Computed values

At the r2SCAN level, tetragonal WPd2Au intermetallic (P4/mmm) shows a V/N of 15.6 Å3/atom.
At the r2SCAN level, tetragonal VNi12Ga3 intermetallic (P4/mmm) shows a V/N of 11.0 Å3/atom.
According to r2SCAN, hexagonal MgCuIn intermetallic (P-62m) has an electric field gradient (EFG) V_zz at magnesium nuclei of -0.28 ×10²¹ V/m², a (V_xx − V_yy)/V_zz at the Mg site of 0.64, a magnitude of the Mg quadrupole coupling constant of 1.34 MHz, a highest NQR transition frequency for Mg of 0.376 MHz, an electric field gradient (EFG) V_zz at indium nuclei of 9.00 ×10²¹ V/m² and a (V_xx − V_yy)/V_zz at the In site of 0.14.
According to r2SCAN, orthorhombic Ca2NiAu intermetallic (Amm2) has a DOS at E_F of 0.39 per eV per atom.
At the r2SCAN level, tetragonal FeCo4Ni4 intermetallic (I4/mmm) shows an ε_2 at 3 eV excluding the intraband (Drude) term of 15 and an ε_2 at 5 eV excluding the intraband (Drude) term of 4.3.
According to r2SCAN, orthorhombic Pd3Pt3In2 intermetallic (Pmmm) has an ε_2 at 0.5 eV excluding the intraband (Drude) term of 40, an ε_2 at 0.75 eV excluding the intraband (Drude) term of 33, an ε_2 at 1 eV excluding the intraband (Drude) term of 29, an ε_2 at 1.25 eV excluding the intraband (Drude) term of 28, an ε_2 at 1.5 eV excluding the intraband (Drude) term of 34 and an ε_2 at 2 eV excluding the intraband (Drude) term of 27.
At the r2SCAN level, CrNi6Ir (I4/mmm) shows a ρλ along the worst axis of 8.32 ×10⁻¹⁶ Ω m² and a degree of transport spin polarisation of -41 %.
At the r2SCAN+U level, monoclinic barium lead neptunium oxide (Ba2PbNpO6) (C2/m) shows an average Bader charge of Ba of 1.60 e, an average Bader charge of Pb of 1.39 e, an average Bader charge of Np of 2.75 e and an average Bader charge of O of -1.22 e.
According to r2SCAN, monoclinic Zr4CoNiBi2 intermetallic (Pm) has a n(Zr 4d) per atom summed over filled states of 3.1, a Zr 4d-band center vs. E_F (occupied states) of -1.99 eV, a n(Co 3d) per atom summed over filled states of 7.8, a Co 3d-band center vs. E_F (occupied states) of -2.29 eV, a n(Ni 3d) per atom summed over filled states of 8.8 and a Ni 3d-band center vs. E_F (occupied states) of -2.34 eV.
At the r2SCAN+U level, K2AcPuO6 (P21/c) shows a shortest Pu–O bond length of 2.01 Å, a shortest Ac–O bond length of 2.46 Å and a shortest K–O bond length of 2.79 Å.
At the r2SCAN+rVV10 shifted to the HSE06 gap level, Ba3U2VS9 (P-3m1) shows a calculated onset energy in excess of the band gap E_g of 0.20 eV, an absorption threshold for vertical transitions at α = 10 μm⁻¹ of 1.52 eV, a linear absorption coefficient (direct transitions, 589 nm) of 14 per μm and an ideal PCE at 0.5 μm absorber thickness (direct transitions only) of 26.7 %.
According to r2SCAN, tetragonal Y4CSe3 (I4/mmm) has an ε_2 at 0.5 eV excluding the intraband (Drude) term of 12, an ε_2 at 0.75 eV excluding the intraband (Drude) term of 8.5, an ε_2 at 1 eV excluding the intraband (Drude) term of 7.1, an ε_2 at 1.25 eV excluding the intraband (Drude) term of 4.1, an ε_2 at 1.5 eV excluding the intraband (Drude) term of 2.2 and an ε_2 at 2 eV excluding the intraband (Drude) term of 3.6.
At the r2SCAN level, GdPaMn4Si4 (P4/mmm) shows an ε_2 at 0.5 eV excluding the intraband (Drude) term of 41, an ε_2 at 0.75 eV excluding the intraband (Drude) term of 31, an ε_2 at 1 eV excluding the intraband (Drude) term of 29, an ε_2 at 1.25 eV excluding the intraband (Drude) term of 24, an ε_2 at 1.5 eV excluding the intraband (Drude) term of 21 and an ε_2 at 2 eV excluding the intraband (Drude) term of 18.
At the r2SCAN level, orthorhombic YAu7Al5 intermetallic (Imm2) shows a shear modulus G of 39.8 GPa, an E of 107 GPa, a ν of 0.34, a density ρ of 11.7 g/cm^3, a B of 111 GPa and an elastic anisotropy index Aᵁ of 0.57.
According to r2SCAN+rVV10, orthorhombic cesium nickel rhodium sulfide (Cs2Ni2RhS4) (Fmmm) has an average Bader charge of Cs of 0.79 e, an average Bader charge of Ni of 0.51 e, an average Bader charge of Rh of 0.29 e and an average Bader charge of S of -0.72 e.
At the r2SCAN level, monoclinic Ca4Au5Zn3 intermetallic (Pm) shows a shortest Au–Zn bond length of 2.57 Å, a shortest Au–Au bond length of 2.77 Å and a shortest Ca–Au bond length of 3.04 Å.
At the r2SCAN level, cubic ScNiCuSn intermetallic (F-43m) shows an ε′(633 nm) of 1.8 and an imaginary part of the dielectric constant at a wavelength of 633 nm of 25.
According to r2SCAN, rhombohedral magnesium gold nitride (Mg2AuN) (R-3m) has an enthalpy of formation of -0.66 eV per atom.
At the r2SCAN level, BaNi2Sb2 (P21/m) shows an unscreened Drude plasma frequency ħω_p of 3.84 eV, a minimum unscreened ħω_p over polarizations of 1.96 eV, a first (lowest) plasmon energy of 12.56 eV, a −Re(ε)/Im(ε) at a wavelength of 633 nm of 0.16, a solar absorptance α_s (opaque) of 48 % and a VLT (10 nm film) of 50 %.
At the r2SCAN level, Ca(OH)2-II shows an average Bader volume of Ca of 11.7 Å³, an average Bader volume of O of 15.6 Å³ and an average Bader volume of H of 2.2 Å³.
According to r2SCAN+U, trigonal SrMnAsO6 (P312) has a CIELAB lightness L* of 39, a CIELAB a* (+ red, − green) of -6, a b* coordinate in CIELAB colour space of -7 and a chroma in the CIE L*a*b* colour space of 9.
At the r2SCAN level, tetragonal magnesium zinc tungsten nitride (Mg2ZnWN4) (I-42m) shows an electron band mass of 0.53 m₀.
At the r2SCAN level, Au3Zn5 (Cmmm) shows an absorption cross section per unit volume of a small sphere in water from 400 to 700 nm of 13 μm²/μm³ and an absorption cross section per unit volume of a small sphere in water from 700 to 1350 nm of 1.9 μm²/μm³.
At the r2SCAN level, trigonal thallium vanadium oxide (Tl3V5O14) (P31m) shows a ΔE(VB1–VB2) of 0.00 eV.